First-principles data

Calculations on Sc2GeTe4 (P-1) with r2SCAN+SOC (remark: doubtful: it includes the strain energy of another functional's geometry) yield a ΔEf of -1.00 eV per atom.
Calculations on Co₈RhTi₃ (P2/m) with GGA-PBEsol yield a ΔEf of -0.32 eV per atom.
Calculations on MgLaNi2Si2 (P-3m1) with r²SCAN yield a ΔEf of -0.63 eV per atom.
Calculations on WRu2Pt (Cmcm) with HSE yield a ΔEf of -0.31 eV per atom.
With PET-OMat-S (machine-learned potential), we obtain for Ni₄Pd₅Co₄ (I4/m) a ΔEf of 0.04 eV per atom.
Calculations on Ir₂FeW (I4/mmm) with r²SCAN (remark: doubtful: it includes the strain energy of another functional's geometry) yield a ΔEf of -0.24 eV per atom.
Calculations on Al₄Ni₂Co₃Ru₃ (P2/m) with HSE (remark: doubtful: it includes the strain energy of another functional's geometry) yield a ΔEf of -0.39 eV per atom.
Calculations on In4GaP4Sb (Imm2) with LDA (remark: doubtful: it includes the strain energy of another functional's geometry) yield a ΔEf of -0.17 eV per atom.
With GGA-PBEsol, we obtain for Pt₂FeTa (I4/mmm) a ΔEf of -0.58 eV per atom.
With r²SCAN, we obtain for In₂Ir (Fm-3m) a ΔEf of -0.28 eV per atom.
Calculations on AgLa₂As₂S (C2/m) with HSE yield a ΔEf of -1.42 eV per atom.
With GAM, we obtain for Ga₂CoZr (Cmcm) (remark: doubtful: it includes the strain energy of another functional's geometry) a ΔEf of -0.57 eV per atom.